Calculated properties

r2SCAN+rVV10 gives BaAuSn2As [Cmcm] a small-sphere absorption in water over the 400–700 nm range of 16 μm²/μm³ and a small-sphere absorption in water over the 700–1350 nm range of 5.5 μm²/μm³.
r²SCAN predicts that NaMo3S3 [P6_3/m] has a small-sphere absorption in water over the 400–700 nm range of 5.2 μm²/μm³ and a small-sphere absorption in water over the 700–1350 nm range of 0.90 μm²/μm³.
r²SCAN predicts that W4Rh5Cu [Pmmm] has a small-sphere absorption in water over the 400–700 nm range of 8.9 μm²/μm³ and a small-sphere absorption in water over the 700–1350 nm range of 3.3 μm²/μm³.
r²SCAN gives La2AuGa [P21/m] a small-sphere absorption in water over the 400–700 nm range of 27 μm²/μm³ and a small-sphere absorption in water over the 700–1350 nm range of 6.1 μm²/μm³.
r²SCAN predicts that TiAu4Zn [C2/m] has a small-sphere absorption in water over the 400–700 nm range of 11 μm²/μm³ and a small-sphere absorption in water over the 700–1350 nm range of 4.8 μm²/μm³.
r²SCAN predicts that Y8SiAs4S3 [R-3m] has a small-sphere absorption in water over the 400–700 nm range of 13 μm²/μm³ and a small-sphere absorption in water over the 700–1350 nm range of 12 μm²/μm³.
r2SCAN+rVV10 predicts that Y6AuTe5 [C2/m] has a small-sphere absorption in water over the 400–700 nm range of 17 μm²/μm³ and a small-sphere absorption in water over the 700–1350 nm range of 9.9 μm²/μm³.
r²SCAN gives Ba2Au7As [P-4m2] a small-sphere absorption in water over the 400–700 nm range of 21 μm²/μm³ and a small-sphere absorption in water over the 700–1350 nm range of 5.1 μm²/μm³.
r2SCAN+rVV10 predicts that TiMo2Se2S4 [P3m1] has a small-sphere absorption in water over the 400–700 nm range of 5.7 μm²/μm³ and a small-sphere absorption in water over the 700–1350 nm range of 2.2 μm²/μm³.
r²SCAN predicts that MgNiZn11 [C2/m] has a small-sphere absorption in water over the 400–700 nm range of 9.2 μm²/μm³ and a small-sphere absorption in water over the 700–1350 nm range of 2.6 μm²/μm³.
r2SCAN+rVV10 gives PtAu2Bi4 [Cmmm] a small-sphere absorption in water over the 400–700 nm range of 16 μm²/μm³ and a small-sphere absorption in water over the 700–1350 nm range of 4.8 μm²/μm³.
r²SCAN predicts that TiNi5Ga2 [I4/mmm] has a small-sphere absorption in water over the 400–700 nm range of 11 μm²/μm³ and a small-sphere absorption in water over the 700–1350 nm range of 3.3 μm²/μm³.